Simulation summary

2H-WS2 (P63/mmc), interstitial Ag by r²SCAN+rVV10 => d_min(Ag–S), q = +1 2.53 Å, d_min(Ag–S), q = 0 2.52 Å
Ag on Mo's site in free-standing monolayer 2H-MoS2 by HSE (remark: such sites, shapes and spins missed their lab check) => shortest Ag–S bond length, charge state -1 2.48 Å, Bader partial charge on the Ag atom, cell charge -1 0.47 e, total spin moment, charge state -2 1 μB, shortest Ag–S bond length, charge state -2 2.56 Å, Bader partial charge on the Ag atom, cell charge -2 0.42 e